r²SCAN predicts that a neutral Al vacancy (site 3 of 3) in LaY2Al9 (C2/m) (36-atom cell, from the pure elements) has a defect formation energy of 1.47 eV.
rev-vdW-DF2 predicts that neutral V_Sr (8-fold site) in Sr₂AlGeAs (P-1, triclinic) (pure-element reservoirs, 30-atom supercell) (remark: doubtful: it includes the strain energy of another functional's geometry) has a defect formation energy of 3.42 eV.
GGA-PBEsol predicts that neutral V_Ge (site 6 of 7) in Ge₁₃C (I-4m2, tetragonal) (C-rich case, periodic cell with 28 atoms) has a defect formation energy of 2.38 eV.
GGA-PBEsol gives neutral Co_Cu in CuCoAs (P4/nmm, tetragonal) (pure-element reservoirs, 24-atom supercell) a defect formation energy of -0.10 eV.